Computed values

compound; case; method; remark; result
amorphous InGaZnO4 (cooled at 270 K/ps); Zn atom (bonded to 4 O at 1.86 to 2.09 Å), defect-free, quenched sample 7; r2SCAN; "such values missed their lab check; a learned potential made the glass"; "quadrupole coupling C_Q of ⁶⁷Zn -25.8 MHz; field-gradient asymmetry η 0.83"
amorphous 1:1:2 indium-gallium-zinc oxide; Zn atom (bonded to 4 O at 1.87 to 2.09 Å), pristine, quenched model 4; LAK on r²SCAN geometries; "such values missed their lab check; a learned potential made the glass"; quadrupole coupling C_Q of ⁶⁷Zn -33.0 MHz